RbNaRhF6 (space group #149)
functional: HSE
remark: without LO-TO splitting
top optical phonon: 596 cm-1

PuAsTe (space group #129)
functional: SevenNet-l3i5 (machine-learned potential)
remark: doubtful: it relaxed to a cell whose proportions differ from the given one's by over 8%; without LO-TO splitting
top optical phonon: 173 cm-1

RbVBr6 (space group #216)
functional: GGA-PBEsol
remark: without LO-TO splitting
top optical phonon: 214 cm-1

TiRuFeAl (space group F-43m)
functional: r²SCAN
remark: without LO-TO splitting
top optical phonon: 334 cm-1

K2LiSb (space group #63)
functional: optPBE-vdW
remark: without LO-TO splitting
top optical phonon: 445 cm-1

CoNi2Cd (space group #123)
functional: GGA-PBEsol
remark: without LO-TO splitting
top optical phonon: 267 cm-1

Y2PtAuGa4Al8 (space group I4/mmm)
functional: SevenNet-l3i5 (machine-learned potential)
remark: without LO-TO splitting
top optical phonon: 334 cm-1

C28H14Cl2N4 (space group #2), biaxially strained by +2.25% in the (001) plane
functional: vdW-DF2
remark: without LO-TO splitting
top optical phonon: 3146 cm-1

OsIn3 (space group #136)
functional: GGA-PBEsol
remark: without LO-TO splitting
top optical phonon: 234 cm-1

LaGaH4F2 (space group I4/mmm)
functional: SevenNet-0 (machine-learned potential)
remark: without LO-TO splitting
top optical phonon: 1996 cm-1

CrBrI2 (space group Amm2)
functional: rVV10
remark: not the ground state; without LO-TO splitting
top optical phonon: 283 cm-1

WCo4Al5 (space group #123)
functional: PET-OMat-S (machine-learned potential)
remark: without LO-TO splitting
top optical phonon: 412 cm-1